Calculated properties

r²SCAN+rVV10 run on a-SiAlOxNy (Si:Al = 81:19, O:N = 27:73) (remark: a learned potential made the glass) finished: density = 2.974 g/cm³, Young's modulus = 210 GPa, mean coordination of the cations = 4.04, mean bond length = 1.751 Å, formation energy = -1.56 eV/atom
r²SCAN with HSE06's shift run on a-Ge20Sb19Se33Te28 (remark: a learned potential made the glass; this method failed a lab check: Tauc gap, between like materials) finished: calculated Tauc gap = 0.986 eV
r²SCAN+rVV10 run on a-Nb0.7La0.3O2.2 (remark: a learned potential made the glass) finished: density = 5.046 g/cm³, Young's modulus = 75.7 GPa, mean coordination of the cations = 6.19, mean bond length = 2.163 Å, formation energy = -3.15 eV/atom
r²SCAN with HSE06's shift run on a-In0.53Ga0.18Zn0.15Sn0.14O1.495 (remark: a learned potential made the glass) finished: refractive index at 633 nm = 2.080